Calculated properties

| Crystal | Space group | System | Theory | Result | expt. |
|---|---|---|---|---|---|
| cubic CdRbBr₃ | Pm3̄m, no. 221 | - | SevenNet-0 (machine-learned potential) | polycrystalline shear modulus in the Voigt-Reuss-Hill approximation 10.10 GPa; VRH Young's modulus 26.83 GPa; elastic stiffness c11 45.34 GPa; elastic stiffness c12 16.45 GPa; elastic stiffness c44 7.92 GPa; VRH Poisson's ratio 0.329 | - |
| fcc Al | - | - | MACE-MPA-0 (machine-learned potential) | polycrystalline shear modulus in the Voigt-Reuss-Hill approximation 27.56 GPa; VRH Young's modulus 74.33 GPa; elastic stiffness c11 115.0 GPa; elastic stiffness c12 65.07 GPa; elastic stiffness c44 29.42 GPa; VRH Poisson's ratio 0.348 | shear modulus 26 GPa (typical value), Young's modulus 70 GPa (fcc), C11 107 GPa (cubic, single crystal, 298 K), C12 61.3 GPa (cubic, single crystal, 298 K), C44 28 GPa (fcc), Poisson's ratio 0.34 (bulk) |
| In7As6Sb | I-4m2 | - | PET-OMAD-S (machine-learned potential) | polycrystalline shear modulus in the Voigt-Reuss-Hill approximation 23.74 GPa; VRH Young's modulus 61.55 GPa; elastic stiffness c11 86.81 GPa; elastic stiffness c12 23.69 GPa; elastic stiffness c13 40.52 GPa; elastic stiffness c33 70.44 GPa | - |
| trigonal ZrSiC₂ | P3m1, no. 156 | - | PET-OMat-S (machine-learned potential) | polycrystalline shear modulus in the Voigt-Reuss-Hill approximation 47.77 GPa; VRH Young's modulus 129.9 GPa; elastic stiffness c11 273.8 GPa; elastic stiffness c12 85.81 GPa; elastic stiffness c13 87.81 GPa; elastic stiffness c33 330.5 GPa | - |
| monoclinic SnNiAg₂ | Pm, no. 6 | - | SevenNet-0 (machine-learned potential) | polycrystalline shear modulus in the Voigt-Reuss-Hill approximation 10.17 GPa; VRH Young's modulus 29.22 GPa | - |
| rhombohedral ordered In₀.₅Ga₀.₅S | R3m, no. 160 | in the InGaSe₂ lattice | PBEsol+D3(BJ) | polycrystalline shear modulus in the Voigt-Reuss-Hill approximation 13.49 GPa; VRH Young's modulus 30.40 GPa; elastic stiffness c11 64.12 GPa; elastic stiffness c12 11.44 GPa; elastic stiffness c13 2.62 GPa | - |
| Ag9InSnBi | P3m1 | - | PET-MAD-S 1.6 (machine-learned potential) | polycrystalline shear modulus in the Voigt-Reuss-Hill approximation 16.48 GPa; VRH Young's modulus 45.92 GPa; elastic stiffness c11 94.91 GPa; elastic stiffness c12 60.53 GPa; elastic stiffness c13 57.90 GPa; elastic stiffness c33 100.9 GPa | - |
| Y4Sc3GaN8 | P2/m | - | PET-OMat-S (machine-learned potential) | polycrystalline shear modulus in the Voigt-Reuss-Hill approximation 101.3 GPa; VRH Young's modulus 252.1 GPa; VRH Poisson's ratio 0.244; aggregate compressional wave velocity V_P 7.453 km s⁻¹; S-wave velocity of the polycrystalline material 4.338 km s⁻¹; elastic Debye temperature θ_D 610.0 K | - |